Computed values

ordered KTa0.5Nb0.5O3 (P4mm, No. 99) by revPBE -> effective mass of electrons 0.43 m_0